Li2HfTiRh2Pb2 in P-4m2 was studied in HSE06, where its E_onset (α = 10 μm⁻¹) equals 1.989 eV, its reflectance at 589 nm equals 51.76 %, its real part of the complex refractive index at 589 nm equals 5.931, its extinction coefficient κ (λ = 589 nm) equals 1.066, its real part of the complex refractive index at 193 nm equals 1.581 and its extinction coefficient κ (λ = 193 nm) equals 2.595.

Within HSE06, Sc3InCr2O12 in Amm2, No. 38 is found to have an E_onset (α = 10 μm⁻¹) of 3.773 eV, a reflectance at 589 nm of 16.39 %, a real part of the complex refractive index at 589 nm of 2.361, an extinction coefficient κ (λ = 589 nm) of 0.000, a real part of the complex refractive index at 193 nm of 2.132 and an extinction coefficient κ (λ = 193 nm) of 0.946.

Within LAK, Sc3Ga5N8 in I-4m2, No. 119 is found to have an E_onset (α = 10 μm⁻¹) of 4.218 eV, a reflectance at 589 nm of 17.75 %, a real part of the complex refractive index at 589 nm of 2.456, an extinction coefficient κ (λ = 589 nm) of 0.000, a real part of the complex refractive index at 193 nm of 2.564 and an extinction coefficient κ (λ = 193 nm) of 1.813.

Within PBEsol, cadmium pyrotantalate in C2/m, No. 12 is found to have an E_onset (α = 10 μm⁻¹) of 3.944 eV, a reflectance at 589 nm of 13.23 %, a real part of the complex refractive index at 589 nm of 2.143, an extinction coefficient κ (λ = 589 nm) of 0.000, a real part of the complex refractive index at 193 nm of 2.245 and an extinction coefficient κ (λ = 193 nm) of 0.972.

Within HSE06, ZnYInGeN4 in C2, No. 5 is found to have an E_onset (α = 10 μm⁻¹) of 3.185 eV, a reflectance at 589 nm of 18.29 %, a real part of the complex refractive index at 589 nm of 2.494, an extinction coefficient κ (λ = 589 nm) of 0.000, a real part of the complex refractive index at 193 nm of 2.729 and an extinction coefficient κ (λ = 193 nm) of 1.451.

Rh2P2SeS in P21, No. 4 was studied in r2SCAN, where its E_onset (α = 10 μm⁻¹) equals 1.941 eV, its reflectance at 589 nm equals 51.71 %, its real part of the complex refractive index at 589 nm equals 5.819, its extinction coefficient κ (λ = 589 nm) equals 1.305, its real part of the complex refractive index at 193 nm equals 1.631 and its extinction coefficient κ (λ = 193 nm) equals 2.254.

Within r2SCAN, Cu replacing Zn (site 2 of 2) in MgZn7O8 in I-4m2, No. 119 (1 in 14) is found to have an E_onset (α = 10 μm⁻¹) of 2.838 eV, a reflectance at 589 nm of 12.65 %, a real part of the complex refractive index at 589 nm of 2.028, an extinction coefficient κ (λ = 589 nm) of 0.344, a real part of the complex refractive index at 193 nm of 1.972 and an extinction coefficient κ (λ = 193 nm) of 0.431.

Within HSE06, pyrochlore Lu2Ti2O7 in Fd-3m is found to have an E_onset (α = 10 μm⁻¹) of 4.619 eV, a reflectance at 589 nm of 14.91 %, a real part of the complex refractive index at 589 nm of 2.258, an extinction coefficient κ (λ = 589 nm) of 0.000, a real part of the complex refractive index at 193 nm of 1.848 and an extinction coefficient κ (λ = 193 nm) of 0.845.